Task: estimate the r2SCAN result for Mg4Ag3Tl (space group P4/mmm).
Answer: heat of formation -0.16 eV per atom

Task: estimate the G0W0 from r2SCAN (with r2SCAN's spin-orbit coupling added) result for MgZnTeSe (space group R3m).
Answer: theoretical direct bandgap Eg,dir (G0W0 with SOC) 2.83 eV and smallest vertical gap minus band gap by single-shot GW including spin-orbit effects 0.00 eV